Compound & Space group & Method & Result \\
\hline
RhTa2Ti8 & C2/m & r²SCAN & plasma frequency ω_p 2.44 eV; root mean square (RMS) electron velocity on the Fermi surface 1.98 ×10⁵ m/s; figure of merit ρ_0λ 18.4 ×10⁻¹⁶ Ω m²; smallest intraband plasma frequency 2.28 eV; plasma frequency along the direction where it is highest 2.67 eV; best-axis ρλ 16.3 ×10⁻¹⁶ Ω m² \\
CuPt4W & C2/m & r²SCAN & plasma frequency ω_p 5.94 eV; root mean square (RMS) electron velocity on the Fermi surface 6.19 ×10⁵ m/s; figure of merit ρ_0λ 9.12 ×10⁻¹⁶ Ω m²; smallest intraband plasma frequency 4.02 eV; plasma frequency along the direction where it is highest 7.98 eV; best-axis ρλ 5.25 ×10⁻¹⁶ Ω m² \\
Ba4Se3Cl & I4/mmm & r2SCAN+rVV10 & plasma frequency ω_p 2.86 eV; root mean square (RMS) electron velocity on the Fermi surface 6.24 ×10⁵ m/s; figure of merit ρ_0λ 37.8 ×10⁻¹⁶ Ω m²; smallest intraband plasma frequency 2.64 eV; plasma frequency along the direction where it is highest 2.97 eV; best-axis ρλ 34.8 ×10⁻¹⁶ Ω m² \\
In3Zr7N2 & Cmmm & r²SCAN & plasma frequency ω_p 2.02 eV; root mean square (RMS) electron velocity on the Fermi surface 2.46 ×10⁵ m/s; figure of merit ρ_0λ 32.8 ×10⁻¹⁶ Ω m²; smallest intraband plasma frequency 1.73 eV; plasma frequency along the direction where it is highest 2.34 eV; best-axis ρλ 26.2 ×10⁻¹⁶ Ω m² \\
FeGeAsO & Pmc2_1 & r²SCAN & plasma frequency ω_p 1.76 eV; root mean square (RMS) electron velocity on the Fermi surface 2.54 ×10⁵ m/s; figure of merit ρ_0λ 49.5 ×10⁻¹⁶ Ω m²; smallest intraband plasma frequency 1.35 eV; plasma frequency along the direction where it is highest 2.18 eV; best-axis ρλ 32.9 ×10⁻¹⁶ Ω m² \\
Ta3VRu2 & P4/mmm & r²SCAN & plasma frequency ω_p 3.68 eV; root mean square (RMS) electron velocity on the Fermi surface 4.23 ×10⁵ m/s; figure of merit ρ_0λ 16.8 ×10⁻¹⁶ Ω m²; smallest intraband plasma frequency 2.79 eV; plasma frequency along the direction where it is highest 4.05 eV; best-axis ρλ 13.8 ×10⁻¹⁶ Ω m² \\
AgRh4Mg5 & P4/mmm & r²SCAN & plasma frequency ω_p 5.45 eV; root mean square (RMS) electron velocity on the Fermi surface 6.77 ×10⁵ m/s; figure of merit ρ_0λ 11.7 ×10⁻¹⁶ Ω m²; smallest intraband plasma frequency 4.88 eV; plasma frequency along the direction where it is highest 5.72 eV; best-axis ρλ 10.2 ×10⁻¹⁶ Ω m² \\
Ca7Ag2Au2 & Imm2 & r²SCAN & plasma frequency ω_p 3.21 eV; root mean square (RMS) electron velocity on the Fermi surface 4.11 ×10⁵ m/s; figure of merit ρ_0λ 21.5 ×10⁻¹⁶ Ω m²; smallest intraband plasma frequency 2.98 eV; plasma frequency along the direction where it is highest 3.41 eV; best-axis ρλ 19.8 ×10⁻¹⁶ Ω m² \\
Zn4CuBa & C2/m & r²SCAN & plasma frequency ω_p 3.58 eV; root mean square (RMS) electron velocity on the Fermi surface 4.89 ×10⁵ m/s; figure of merit ρ_0λ 20.1 ×10⁻¹⁶ Ω m²; smallest intraband plasma frequency 3.31 eV; plasma frequency along the direction where it is highest 4.02 eV; best-axis ρλ 16.3 ×10⁻¹⁶ Ω m² \\
Co3Al3Si4 & Im-3m & r²SCAN & plasma frequency ω_p 3.44 eV; root mean square (RMS) electron velocity on the Fermi surface 4.84 ×10⁵ m/s; figure of merit ρ_0λ 20.9 ×10⁻¹⁶ Ω m² \\
Ba3Al2Sb4 & C2/m & r2SCAN+rVV10 & plasma frequency ω_p 0.47 eV; root mean square (RMS) electron velocity on the Fermi surface 2.78 ×10⁵ m/s; figure of merit ρ_0λ 642 ×10⁻¹⁶ Ω m²; smallest intraband plasma frequency 0.29 eV; plasma frequency along the direction where it is highest 0.59 eV; best-axis ρλ 482 ×10⁻¹⁶ Ω m² \\
Au4Ag3 & I4/mmm & r²SCAN & plasma frequency ω_p 7.81 eV; root mean square (RMS) electron velocity on the Fermi surface 12.8 ×10⁵ m/s; figure of merit ρ_0λ 10.5 ×10⁻¹⁶ Ω m²; smallest intraband plasma frequency 7.72 eV; plasma frequency along the direction where it is highest 7.99 eV; best-axis ρλ 10.3 ×10⁻¹⁶ Ω m² \\